CuHg2BSe4(102) (I-42m)
functional: r²SCAN
ionization energy: 5.22 eV

In2GaP3(116) (I-4m2)
functional: r²SCAN
ionization energy: 5.45 eV

Cu3ScSe3(0001) (R-3)
functional: r²SCAN
ionization energy: 5.54 eV

CuScS2 (R-3m), (0001) surface
functional: r²SCAN
ionization energy: 5.21 eV

In3O4(111) (Fd-3m)
functional: r²SCAN
ionization energy: 4.86 eV

Ca4ZnO5 (C2/m), (101) surface
functional: r²SCAN
ionization energy: 4.27 eV

BaSrZnP2(130) (Cmc2_1)
functional: r2SCAN+rVV10
ionization energy: 3.02 eV

AgHg2AlTe4(001) (I-42m)
functional: r²SCAN
ionization energy: 5.33 eV

CoNbO4(110) (C2/m), no spin
functional: r2SCAN+U
ionization energy: 6.91 eV

phosphoryl tribromide(010) (Pnma)
functional: r2SCAN+rVV10
ionization energy: 7.08 eV

BiInTe2 (R-3m), (0001) surface
functional: r²SCAN
ionization energy: 4.30 eV

Sr6YAl(BO3)6 (R-3), (3-2-12) surface
functional: r²SCAN
ionization energy: 5.28 eV

cubic lead hafnium oxide(100)
functional: r²SCAN
ionization energy: 5.48 eV

Ca2(O2)Cl2(001) (C2/m)
functional: r²SCAN
ionization energy: 8.09 eV

KMnCl3 (Pnma), (101) surface
functional: r2SCAN+rVV10
ionization energy: 6.02 eV

AlSiS(0001) (R-3m)
functional: r²SCAN
ionization energy: 4.81 eV

RbCO2N4(111) (P-1)
functional: r²SCAN
ionization energy: 5.36 eV

In4SnTe7 (Pmn21), (100) surface
functional: r2SCAN+rVV10
ionization energy: 5.30 eV

LuInO3(111) (Ibca)
functional: r²SCAN
ionization energy: 6.06 eV

BaZnSbF(102) (P4/nmm)
functional: r²SCAN
ionization energy: 3.34 eV

Mg2GeSiN4(010) (Pmn2_1)
functional: r²SCAN
ionization energy: 4.53 eV

Cu2ZnSiTe2S2(100) (C2)
functional: r²SCAN
ionization energy: 4.74 eV

Tl2CeSe3(001) (P2_1/m)
functional: r2SCAN+rVV10
ionization energy: 4.95 eV

delafossite AuAlO2(01-12) (R-3m)
functional: r²SCAN
ionization energy: 4.72 eV